Cd2SSe in P4/mmm, tetragonal (+2% (001) biaxial strain, out-of-plane dimension fixed) was studied in DFT (PBEsol) (remark: doubtful), where its density of states within about 0.2 eV of the Fermi level equals 0.121 states/eV per atom. YSc6N7 in R-3m, rhombohedral (-0.5% (0001) biaxial strain) was studied in DFT (PBEsol), where its volume equals 12 Å³ per atom.